w-AlN, Si–Zr defect pair (SiAl–ZrAl), charge +1, spin 1/2, about C1 symmetry, nucleus: Si with 4 N at 1.73 to 1.79 Å, part of the defect, 3.25 Å from the atom with the most spin by HSE06 (remark: the isotropic part lacks core polarization) -> ²⁹Si isotropic hyperfine coupling constant -34.5 MHz, anisotropic HF interaction constant b for ²⁹Si (defined by A∥ = a + 2b) -1.89 MHz
3C-SiC (space group F-43m), B on Si's site next to a vacancy of Si, 3C polytype, charge -1, spin 1, about Cs symmetry, nucleus: Si with 4 C at 1.84 to 1.90 Å, 1.84 Å from the atom with the most spin by r2SCAN on HSE06 geometries (remark: the ground state is unsure; may be spin-contaminated; the isotropic part lacks core polarization) -> ²⁹Si isotropic hyperfine coupling constant 15.0 MHz, anisotropic HF interaction constant b for ²⁹Si (defined by A∥ = a + 2b) 0.18 MHz
zinc blende Si$_{0.5}$Ge$_{0.5}$, Mn at the Si position (MnSi), an ordered alloy, charge 0, spin 3/2, about C3v symmetry, nucleus: Si with 4 Ge at 2.37 to 2.40 Å, 4.01 Å from the atom with the most spin, mean of 3 alike by r2SCAN on HSE06 geometries (remark: may be spin-contaminated; sensitive to the k-mesh; the isotropic part lacks core polarization) -> ²⁹Si isotropic hyperfine coupling constant -9.08 MHz, anisotropic HF interaction constant b for ²⁹Si (defined by A∥ = a + 2b) -0.95 MHz
sinoite (Si$_2$N$_2$O), Sc at the Si position (ScSi), charge +1, spin 1, about C1 symmetry, nucleus: Si with 1 O at 1.61 Å and 3 N at 1.71 to 1.76 Å, 1.76 Å from the atom with the most spin by HSE06 (remark: the isotropic part lacks core polarization) -> ²⁹Si isotropic hyperfine coupling constant 12.3 MHz, anisotropic HF interaction constant b for ²⁹Si (defined by A∥ = a + 2b) -0.20 MHz